| Formula | Space group | System | Method | Remark | Threshold energy hν for an absorption coefficient of 1 per micron [eV] |
|---|---|---|---|---|---|
| CuHgInTe3 | C2221 | - | r2SCAN with independent particles and HSE06's gap, where absorption reaches 1 per μm | - | 0.86 |
| Ti3SnO8 | P2 | - | r2SCAN with independent particles and HSE06's gap, where absorption reaches 1 per μm | by direct transitions alone, 0.27 eV above the indirect gap | 4.29 |
| YAlCO | P63mc | - | r2SCAN with independent particles and HSE06's gap, where absorption reaches 1 per μm | by direct transitions alone, 0.92 eV above the indirect gap | 3.15 |
| chalcopyrite copper aluminium disulphide | I-42d | - | r2SCAN with independent particles and HSE06's gap, where absorption reaches 1 per μm | - | 3.33 |
| Mg2GeO4 | R-3 | - | r2SCAN with independent particles and HSE06's gap, where absorption reaches 1 per μm | - | 5.55 |
| CaSiP2 | I-42d | - | r2SCAN with independent particles and HSE06's gap, where absorption reaches 1 per μm | by direct transitions alone, 0.80 eV above the indirect gap | 2.80 |
| silicon(IV) selenide | Fdd2 | gap: HSE06, wavelength: 589, thickness: 500 | r2SCAN with independent particles and HSE06's gap, where absorption reaches 1 per μm | by direct transitions alone, 0.19 eV above the indirect gap | 3.34 |
| AgIn3As2S2 | P-4m2 | gap: HSE06, wavelength: 589, thickness: 500 | r2SCAN+rVV10 with independent particles and HSE06's gap, where absorption reaches 1 per μm | - | 0.71 |
| CdGeO3 | C2/c | - | r2SCAN with independent particles and HSE06's gap, where absorption reaches 1 per μm | by direct transitions alone, 0.50 eV above the indirect gap | 3.82 |
| InGaS3 | P61 | - | r2SCAN+rVV10 with independent particles and HSE06's gap, where absorption reaches 1 per μm | by direct transitions alone, 0.13 eV above the indirect gap | 3.33 |
| diantimony tritelluride | C2/m | - | r2SCAN+D4 with independent particles and HSE06's gap, where absorption reaches 1 per μm | by direct transitions alone, 0.15 eV above the indirect gap | 0.76 |
| Cd3Te2S | Cc | - | r2SCAN with independent particles and HSE06's gap, where absorption reaches 1 per μm | - | 1.73 |